Simulation summary

r2SCAN meta-GGA gives tetragonal MnAu4Sn [P4/mmm, tetragonal] a 3d orbital population per Mn atom (occupied states) of 5.4, a mean energy of the filled manganese 3d states measured from the Fermi level of -3.50 eV, a 5d orbital population per Au atom (occupied states) of 9.7, a mean energy of the filled gold 5d states measured from the Fermi level of -4.73 eV, a 5s orbital population per Sn atom (occupied states) of 1.7 and a mean energy of the filled tin 5s states measured from the Fermi level of -6.97 eV.

r2SCAN meta-GGA predicts that cubic ScNi3 [Pm-3m, cubic] has a 3d orbital population per Sc atom (occupied states) of 2.1, a mean energy of the filled scandium 3d states measured from the Fermi level of -2.56 eV, a 3d orbital population per Ni atom (occupied states) of 8.9 and a mean energy of the filled nickel 3d states measured from the Fermi level of -1.91 eV.

r2SCAN meta-GGA gives triclinic BaSrLaBiO6 [P-1, triclinic] a 5p orbital population per Ba atom (occupied states) of 5.9, a barium 5p band centre (filled states only, valence band top at zero) of -10.35 eV, a 5d orbital population per La atom (occupied states) of 1.3, a lanthanum 5d band centre (filled states only, valence band top at zero) of -1.91 eV, a 4f orbital population per La atom (occupied states) of 0.3 and a lanthanum 4f band centre (filled states only, valence band top at zero) of -0.93 eV.

r2SCAN+rVV10 predicts that Cs2PSe5 [P-1] has a 5p orbital population per Cs atom (occupied states) of 6.0, a cesium 5p band centre (filled states only, valence band top at zero) of -7.77 eV, a 3p orbital population per P atom (occupied states) of 3.0, a 4p orbital population per Se atom (occupied states) of 4.5 and a selenium 4p band centre (filled states only, valence band top at zero) of -2.05 eV.

r2SCAN+U predicts that triclinic MgCo4(P2O7)4 [P1, triclinic] has a 3d orbital population per Co atom (occupied states) of 6.7, a cobalt 3d band centre (filled states only, valence band top at zero) of -4.76 eV, a 3p orbital population per P atom (occupied states) of 1.1, a phosphorus 3p band centre (filled states only, valence band top at zero) of -5.41 eV, a 2p orbital population per O atom (occupied states) of 5.0 and an oxygen 2p band centre (filled states only, valence band top at zero) of -3.05 eV.

r2SCAN meta-GGA predicts that trigonal Zr3Ir2 [P-3m1, trigonal] has a 4d orbital population per Zr atom (occupied states) of 2.9, a mean energy of the filled zirconium 4d states measured from the Fermi level of -2.74 eV, a 5d orbital population per Ir atom (occupied states) of 7.9 and a mean energy of the filled iridium 5d states measured from the Fermi level of -3.58 eV.

r2SCAN+rVV10 gives triclinic Hg3Sb2At2 [P-1, triclinic] a 5d orbital population per Hg atom (occupied states) of 9.9, a mercury 5d band centre (filled states only, valence band top at zero) of -6.91 eV, a 5s orbital population per Sb atom (occupied states) of 1.9, an antimony 5s band centre (filled states only, valence band top at zero) of -8.86 eV, a 5p orbital population per Sb atom (occupied states) of 3.6 and an antimony 5p band centre (filled states only, valence band top at zero) of -2.37 eV.

r2SCAN meta-GGA predicts that orthorhombic SrMg2In6 [Immm, orthorhombic] has a 5s orbital population per In atom (occupied states) of 1.2, a mean energy of the filled indium 5s states measured from the Fermi level of -5.92 eV, a 5p orbital population per In atom (occupied states) of 2.5 and a mean energy of the filled indium 5p states measured from the Fermi level of -2.66 eV.

r2SCAN meta-GGA gives tetragonal Ba2Ag3AuZn4 [P-4m2, tetragonal] a 3d orbital population per Zn atom (occupied states) of 10 and a mean energy of the filled zinc 3d states measured from the Fermi level of -7.51 eV.

r2SCAN meta-GGA predicts that orthorhombic CaIn4Ga2 [Cmmm, orthorhombic] has a 5s orbital population per In atom (occupied states) of 1.2, a mean energy of the filled indium 5s states measured from the Fermi level of -5.06 eV, a 5p orbital population per In atom (occupied states) of 1.9, a mean energy of the filled indium 5p states measured from the Fermi level of -3.76 eV, a 4s orbital population per Ga atom (occupied states) of 1.2 and a mean energy of the filled gallium 4s states measured from the Fermi level of -6.48 eV.

r2SCAN+rVV10 predicts that orthorhombic Tl2CaCl4 [Pbca, orthorhombic] has a 6s orbital population per Tl atom (occupied states) of 2.0, a thallium 6s band centre (filled states only, valence band top at zero) of -2.86 eV, a 6p orbital population per Tl atom (occupied states) of 0.7, a 3p orbital population per Cl atom (occupied states) of 5.6 and a chlorine 3p band centre (filled states only, valence band top at zero) of -1.64 eV.

r2SCAN+rVV10 gives trigonal Ba3Cu2Cd2Sb4 [P-3m1, trigonal] a 5s orbital population per Sb atom (occupied states) of 1.8, an antimony 5s band centre (filled states only, valence band top at zero) of -9.40 eV, a 5p orbital population per Sb atom (occupied states) of 4.7 and an antimony 5p band centre (filled states only, valence band top at zero) of -2.47 eV.

r2SCAN meta-GGA predicts that tetragonal Ti2Mn2Rh2GeSi [P-4m2, tetragonal] has a 3d orbital population per Ti atom (occupied states) of 2.9, a titanium 3d band centre (filled states only, valence band top at zero) of -2.76 eV, a 3d orbital population per Mn atom (occupied states) of 6.1, a manganese 3d band centre (filled states only, valence band top at zero) of -1.45 eV, a 4d orbital population per Rh atom (occupied states) of 8.3 and a rhodium 4d band centre (filled states only, valence band top at zero) of -3.99 eV.

r2SCAN meta-GGA predicts that Ca2AgGaN [P21/m] has a 4d orbital population per Ag atom (occupied states) of 9.9, a mean energy of the filled silver 4d states measured from the Fermi level of -4.83 eV, a 4s orbital population per Ga atom (occupied states) of 1.2, a mean energy of the filled gallium 4s states measured from the Fermi level of -6.13 eV, a 4p orbital population per Ga atom (occupied states) of 2.0 and a mean energy of the filled gallium 4p states measured from the Fermi level of -3.33 eV.

r2SCAN meta-GGA predicts that rhombohedral Cs2Sr(CO3)2 [R-3m, rhombohedral] has a 5p orbital population per Cs atom (occupied states) of 5.9, a cesium 5p band centre (filled states only, valence band top at zero) of -7.00 eV, a 2p orbital population per C atom (occupied states) of 1.4, a carbon 2p band centre (filled states only, valence band top at zero) of -5.69 eV, a 2p orbital population per O atom (occupied states) of 4.9 and an oxygen 2p band centre (filled states only, valence band top at zero) of -2.91 eV.

r2SCAN meta-GGA gives cubic ZrRuPtZn [F-43m, cubic] a 4d orbital population per Zr atom (occupied states) of 3.1, a mean energy of the filled zirconium 4d states measured from the Fermi level of -3.31 eV, a 4d orbital population per Ru atom (occupied states) of 7.6, a mean energy of the filled ruthenium 4d states measured from the Fermi level of -2.22 eV, a 5d orbital population per Pt atom (occupied states) of 8.9 and a mean energy of the filled platinum 5d states measured from the Fermi level of -4.30 eV.

r2SCAN+rVV10 predicts that triclinic C14H12N4O4 [P-1, triclinic] has a 2p orbital population per N atom (occupied states) of 3.1 and a nitrogen 2p band centre (filled states only, valence band top at zero) of -5.10 eV.

r2SCAN meta-GGA gives orthorhombic Sc3MgFe [Pmma, orthorhombic] a 3d orbital population per Sc atom (occupied states) of 2.0, a mean energy of the filled scandium 3d states measured from the Fermi level of -1.25 eV, a 3d orbital population per Fe atom (occupied states) of 6.9 and a mean energy of the filled iron 3d states measured from the Fermi level of -1.92 eV.

r2SCAN+U+rVV10 gives HgMn2SnCl8 [P2/m] a 5p orbital population per Sn atom (occupied states) of 1.3, a 3p orbital population per Cl atom (occupied states) of 5.6 and a chlorine 3p band centre (filled states only, valence band top at zero) of -2.98 eV.

r2SCAN meta-GGA gives monoclinic Y2Pd3Au4 [C2/m, monoclinic] a 4d orbital population per Y atom (occupied states) of 2.1, a mean energy of the filled yttrium 4d states measured from the Fermi level of -3.19 eV, a 4d orbital population per Pd atom (occupied states) of 9.4, a mean energy of the filled palladium 4d states measured from the Fermi level of -2.69 eV, a 5d orbital population per Au atom (occupied states) of 9.6 and a mean energy of the filled gold 5d states measured from the Fermi level of -4.68 eV.

r2SCAN+rVV10 predicts that orthorhombic La3SiTe2 [Fddd, orthorhombic] has a 5d orbital population per La atom (occupied states) of 2.1, a mean energy of the filled lanthanum 5d states measured from the Fermi level of -2.65 eV, a 4f orbital population per La atom (occupied states) of 0.2, a mean energy of the filled lanthanum 4f states measured from the Fermi level of -2.01 eV, a 3p orbital population per Si atom (occupied states) of 3.1 and a mean energy of the filled silicon 3p states measured from the Fermi level of -1.42 eV.

r2SCAN meta-GGA predicts that rhombohedral strontium nitride fluoride [R3m, rhombohedral] has a 2p orbital population per N atom (occupied states) of 4.9, a nitrogen 2p band centre (filled states only, valence band top at zero) of -0.36 eV, a 2p orbital population per F atom (occupied states) of 5.8 and a fluorine 2p band centre (filled states only, valence band top at zero) of -5.79 eV.

r2SCAN+U predicts that monoclinic Sr2FeF7 [P2_1/c, monoclinic] has a 3d orbital population per Fe atom (occupied states) of 5.5, an iron 3d band centre (filled states only, valence band top at zero) of -4.82 eV, a 2p orbital population per F atom (occupied states) of 5.7 and a fluorine 2p band centre (filled states only, valence band top at zero) of -1.48 eV.

r2SCAN meta-GGA gives trigonal La3Ir2 [P-3m1, trigonal] a 5d orbital population per La atom (occupied states) of 2.1, a mean energy of the filled lanthanum 5d states measured from the Fermi level of -2.46 eV, a 4f orbital population per La atom (occupied states) of 0.2, a mean energy of the filled lanthanum 4f states measured from the Fermi level of -2.33 eV, a 5d orbital population per Ir atom (occupied states) of 8.0 and a mean energy of the filled iridium 5d states measured from the Fermi level of -2.59 eV.